- clean GaN(0001)-2×2 with Ga adatoms, reaction NH2N(CH3)2(g) → NH2* + N(CH3)2* (dissociative adsorption; NH2 goes to the Ga rest atom and N(CH3)2 to the Ga adatom) at an adatom and the nearest rest atom (bare Ga and bare Ga), 1.05 nm² cell: transition-state theory on r2SCAN+rVV10 (remark: this method missed its lab check on barriers) log10 of the rate of crossing the barrier in s⁻¹ (from the gas at 1 Torr, per free site, 1100 °C) 4.3, log10 of the rate constant of crossing the barrier in s⁻¹ (from the adsorbed state, 700 °C) 9.3, log10 of the rate constant of crossing the barrier in s⁻¹ (from the adsorbed state, 900 °C) 10.0, log10 of the rate constant of crossing the barrier in s⁻¹ (from the adsorbed state, 1100 °C) 10.5
- α-In$_2$Se$_3$-type AlInS$_2$Se monolayer, atomic planes S/Al/Se/In/S from bottom to top, vs. polar structure (tetrahedral metal below), oppositely polarized structure, lattice relaxed separately: r²SCAN (remark: not checked against measurements) energy relative to the polar form 131.51 meV per 5-atom cell
- Co(CH2CHCH2)(CO)3 adsorbed on Si-terminated CoSi2(111) precovered with 6.1 Co per nm², 1.49 nm² cell: rev-vdW-DF2 (remark: this method missed its lab check on clean surfaces; a bond is so stretched that an adsorbate may be little more than its pieces; it binds differently on the clean surface) change in adsorption energy from the clean surface (positive if weaker) -2.22 eV
- vitreous Na$_2$Si$_2$O$_5$, one H2O molecule, site of lowest insertion energy in one supercell, nearest atom of the unperturbed glass 1.42 Å from its center, tightest contact H–O 1.56 Å, thermal motion neglected: r2SCAN+rVV10 (remark: a learned potential made the glass; bonds of the glass change; for the intact gas, which may also react with the glass) harmonic wavenumber of the guest with the glass held still (7th highest mode) 310 cm-1, harmonic wavenumber of the guest with the glass held still (8th highest mode) 270 cm-1, harmonic wavenumber of the guest with the glass held still (9th highest mode) 240 cm-1